Computed values

With r²SCAN, we obtain for orthorhombic ordered PbHf₀.₅Ti₀.₅O₃ (Pmm2, orthorhombic) (remark: without LO-TO splitting) a highest-frequency Γ mode without LO–TO splitting of 729 cm⁻¹.

Calculations on CsHfBr3 (P63/mmc) with SevenNet-l3i5 (machine-learned potential) (remark: without LO-TO splitting) yield a highest-frequency Γ mode without LO–TO splitting of 160 cm⁻¹.

Calculations on trigonal ordered Hg₀.₅Zn₀.₅S (P3m1, trigonal) ((101̄0) plane strained biaxially by -0.5%) with PET-OMAD-S+D3(BJ) (machine-learned potential) yield a strain energy Es of 0.355 meV per atom and an avg. in-plane stress (+ = tension) of -0.524 GPa.

With GGA-PBEsol, we obtain for monoclinic ordered Cd₀.₇₅Zn₀.₂₅Se (Pm, monoclinic) (+2.4% uniaxial deformation along [100], cell otherwise fixed) a calculated minimum direct band gap of 0.479 eV.

With GGA-PBE, we obtain for trigonal TaVCN (P3m1, trigonal) ((101̄0) plane strained biaxially by +4.5%) a density of states within about 0.2 eV of the Fermi energy of 0.737 states/eV per atom, an average Fermi velocity of 2.604 10⁵ m/s, a strain energy Es of 80.97 meV per atom and an avg. in-plane stress (+ = tension) of 25.74 GPa.

With GGA-PBE, we obtain for cubic Sr₂HfSnO₆ (Fm3̄m, cubic) (under an applied pressure of 6 GPa) a unit-cell parameter a of 8.153 Å, a crystallographic density Dx of 6.966 g cm⁻³, a ⟨dNN⟩ of 2.204 Å, a minimum first-shell distance around Sn of 2.033 Å, a longest Sn–neighbour distance in the first coordination sphere of 2.033 Å and a volume change of -3.569 %.

Calculations on rhombohedral Pd₃In₂ (R3̄m, rhombohedral) with LAK yield a volume per atom of 18.8 Å3/atom.

With MACE-MPA-0 (machine-learned potential), we obtain for Y2GaSn2As (Amm2) a volume per atom of 23.9 Å3/atom.

Calculations on CuPt-ordered In₀.₅Ga₀.₅Sb (R3m, rhombohedral) ((0001) plane strained biaxially by -2.4%) with GGA-PBE yield a volume per atom of 31.8 Å3/atom.

Calculations on cubic Zn₃MnO₄ (Pm3̄m, cubic) with GGA-PBEsol yield a total magnetic moment per atom of 0.00 μB per atom.

Calculations on cubic La₃Tl (Pm3̄m, cubic) ((001) plane strained biaxially by +0.5%) with GGA-PBEsol yield a density of states within about 0.2 eV of the Fermi energy of 1.380 states/eV per atom, a strain energy Es of 0.248 meV per atom and an avg. in-plane stress (+ = tension) of 0.266 GPa.

Calculations on monoclinic Mg₂ScVO₆ (Cc, monoclinic) with PET-OMat-S (machine-learned potential) yield a lowest zone-centre optic mode frequency (negative when imaginary) of 83.06 cm⁻¹.